Calculated properties

GaMoSbSe5 (P21/c)
functional: r2SCAN+rVV10
V/N: 25 Å3/atom

tetragonal intermetallic FeCoAg2 (I4/mmm)
functional: r²SCAN
V/N: 15 Å3/atom

InRuO4 (P21/c)
functional: r²SCAN
V/N: 12 Å3/atom

orthorhombic SrPbHf2O6 (strontium lead hafnium oxide) (Pmn21)
functional: r²SCAN
V/N: 14 Å3/atom

monoclinic IrSb3O6 (C2/c), without spin polarization
functional: r2SCAN+rVV10
V/N: 13 Å3/atom

orthorhombic Sr10Ni5O19 (strontium nickel oxide) (Immm)
functional: r2SCAN+U
V/N: 13 Å3/atom

orthorhombic Al6Ge (aluminum germanide) (C222)
functional: r²SCAN
V/N: 17 Å3/atom

monoclinic SiCO4 (P2/c)
functional: r2SCAN+rVV10
V/N: 14 Å3/atom